Simulation summary

When the Sc₆ZnAl₅ (0 1 0) surface [Cmmm] (14.2 Å film) is calculated with SG4, the calculated band gap is 0.00 eV.
When a slab model of the (100) surface of MnPd₂Ga (about 8 Å thick ({110} on the underlying tetragonal axes)) is calculated with DFT (r2SCAN), the vacuum work function is 4.38 eV.